{"formula": "B1 InSe", "case": "Ca_In defect, 1 in 16", "xc": "PET-OMAD-S (machine-learned potential)", "substitution energy [eV]": -2.80}
{"formula": "Cd2HgSeTe2", "sg": "P3m1", "case": "Cl substituting for Se (site 1 of 2), 1 in 6", "xc": "PET-OMAD-S (machine-learned potential)", "substitution energy [eV]": -0.09}
{"formula": "Si₂V", "sg": "P3₂12", "case": "Zr_V defect, 1 in 9", "xc": "LDA", "remark": "doubtful: it includes the strain energy of another functional's geometry", "substitution energy [eV]": 0.55}
{"formula": "As₄U₃", "sg": "I-43d", "case": "Y_U defect, 1 in 12", "xc": "HSE06", "remark": "doubtful: it includes the strain energy of another functional's geometry", "substitution energy [eV]": -1.82}
{"formula": "Pb3SSeTe", "sg": "C2/m", "case": "P substituting for S, 1 in 6", "xc": "optPBE-vdW", "remark": "doubtful: it includes the strain energy of another functional's geometry", "substitution energy [eV]": 1.99}
{"formula": "Cu₄Si₄Yb₃", "sg": "C2/m", "case": "Bi_Si defect (6-fold site), 1 in 12", "xc": "r²SCAN", "remark": "doubtful: two programs disagree under PBEsol", "substitution energy [eV]": 0.37}
{"formula": "chalcopyrite CuGaS₂", "sg": "I-42d", "case": "Fe_Ga defect, 1 in 8", "xc": "r²SCAN", "substitution energy [eV]": 0.84}
{"formula": "antiperovskite Ba₃OSn", "case": "Cl_O defect, 1 in 8", "xc": "GAM", "remark": "doubtful: it includes the strain energy of another functional's geometry", "substitution energy [eV]": 1.34}
{"formula": "AsBa₄", "sg": "R-3m", "case": "La_Ba defect (12-fold site), 1 in 28", "xc": "HSE06", "substitution energy [eV]": 1.13}
{"formula": "ordered In₀.₆Ga₀.₄As₀.₄Sb₀.₆", "sg": "C2", "case": "N_As defect (next to 4 In), 1 in 6", "xc": "SCAN+rVV10", "remark": "doubtful: it includes the strain energy of another functional's geometry", "substitution energy [eV]": 1.40}
{"formula": "Pd3In7", "sg": "Im-3m", "case": "Sb substituting for Pd, 1 in 12", "xc": "AM05", "remark": "doubtful: it includes the strain energy of another functional's geometry", "substitution energy [eV]": 2.40}
{"formula": "As₂GaIn₂Sb", "sg": "P1", "case": "Sn_Ga defect (next to 3 As and 1 Sb), 1 in 6", "xc": "vdW-DF2", "substitution energy [eV]": 0.51}
{"formula": "CaAu2Al", "sg": "P63/mmc", "case": "La substituting for Ca, 1 in 8", "xc": "PET-OMAD-S (machine-learned potential)", "substitution energy [eV]": -0.25}
{"formula": "CsMg4Bi3", "sg": "P4/mmm", "case": "In substituting for Mg, 1 in 16", "xc": "AM05", "remark": "doubtful: it includes the strain energy of another functional's geometry", "substitution energy [eV]": 0.78}
{"formula": "Hf2ZrTiS8", "sg": "P1", "case": "As substituting for S (site 8 of 8), 1 in 16", "xc": "HSE06+D3(BJ)", "remark": "doubtful: it includes the strain energy of another functional's geometry", "substitution energy [eV]": 3.17}
{"formula": "Sb₂Se", "sg": "P-3m1", "case": "Ge_Sb defect (site 3 of 3), 1 in 24", "xc": "LDA", "remark": "doubtful: it includes the strain energy of another functional's geometry", "substitution energy [eV]": 0.43}
{"formula": "O₄SnSr₂", "sg": "P4₂/ncm", "case": "P_O defect (site 2 of 3), 1 in 16", "xc": "SevenNet-l3i5 (machine-learned potential)", "substitution energy [eV]": 5.65}
{"formula": "Cu₂I₃Rb", "sg": "Pnma", "case": "Tl_Rb defect, 1 in 8", "xc": "r²SCAN+rVV10", "remark": "doubtful: it includes the strain energy of another functional's geometry", "substitution energy [eV]": 2.06}
{"formula": "CaMn₂O₆Sn", "sg": "R3", "case": "Co_Mn defect (site 2 of 2), 1 in 8", "xc": "r²SCAN", "remark": "doubtful: two programs disagree under PBEsol", "substitution energy [eV]": 1.90}
{"formula": "Ag₂Cs₂S₄Ti", "sg": "P4₂/mcm", "case": "Sb_Ti defect, 1 in 4", "xc": "SevenNet-0+D3(BJ) (machine-learned potential)", "substitution energy [eV]": 4.18}
{"formula": "O₉Pb₃Sn₂Ti", "sg": "P3m1", "case": "In_Pb defect (site 3 of 3), 1 in 6", "xc": "vdW-DF-cx", "remark": "doubtful: it includes the strain energy of another functional's geometry", "substitution energy [eV]": 1.24}
{"formula": "tau4-Al₃FeSi₂", "sg": "Pbcn", "case": "Bi_Si defect, 1 in 8", "xc": "LDA", "substitution energy [eV]": 1.82}
{"formula": "As₅Ga₂In₄P", "sg": "C2", "case": "Ti_In defect (next to 3 As and 1 P), 1 in 12", "xc": "LDA", "remark": "doubtful: it includes the strain energy of another functional's geometry", "substitution energy [eV]": 0.26}
{"formula": "Al₂GaP₃", "sg": "P31m", "case": "Sn_Ga defect, 1 in 6", "xc": "LDA", "remark": "doubtful: it includes the strain energy of another functional's geometry", "substitution energy [eV]": 1.53}
{"formula": "Ti4Rh5Cu", "sg": "P4/mmm", "case": "Au substituting for Cu, 1 in 4", "xc": "PBEsol", "substitution energy [eV]": 0.35}
{"formula": "AlNi₈Zr₃", "sg": "Cm", "case": "Nb_Zr defect (next to 1 Al, 12 Ni and 3 Zr), 1 in 9", "xc": "PET-OMat-S (machine-learned potential)", "substitution energy [eV]": 0.91}
{"formula": "CdYb", "sg": "Pm-3m", "case": "Pb_Cd defect, 1 in 16", "xc": "PBEsol", "substitution energy [eV]": -0.50}
{"formula": "CaNi₄Sn₂", "sg": "I4/mcm", "case": "Pt_Ni defect, 1 in 16", "xc": "r²SCAN+rVV10", "remark": "doubtful: it includes the strain energy of another functional's geometry", "substitution energy [eV]": -0.62}
{"formula": "cubic BAs", "sg": "F-43m", "case": "Fe substituting for B, 1 in 27", "xc": "r²SCAN+rVV10", "substitution energy [eV]": 2.70}
{"formula": "S₄Se₄Sn₃Ta", "sg": "P2/m", "case": "I_Se defect (next to 3 Sn), 1 in 8", "xc": "HSE06+D3(BJ)", "substitution energy [eV]": 0.18}
{"formula": "Mg9Si5", "sg": "P63/m", "case": "Sb substituting for Mg (11-fold site), 1 in 18", "xc": "r²SCAN+SOC", "remark": "doubtful: it includes the strain energy of another functional's geometry", "substitution energy [eV]": 1.57}
{"formula": "Rh₂ScSi₂", "sg": "I4/mmm", "case": "Ni_Rh defect, 1 in 10", "xc": "MACE-MPA-0 (machine-learned potential)", "substitution energy [eV]": 0.74}